DFT results

- Nb4O15Sr5 in No. 164, (01-12)-oriented surface: r2SCAN+rVV10 surface energy 1.25 J/m²
- Ge2NiO6Zn in No. 146, (0001)-oriented surface: r2SCAN surface energy 0.88 J/m²
- B10Ca5Rh14 in No. 69, (110)-oriented surface: r2SCAN surface energy 2.00 J/m²
- B3NiW3 in No. 63, (010)-oriented surface, no spin: r2SCAN surface energy 3.54 J/m²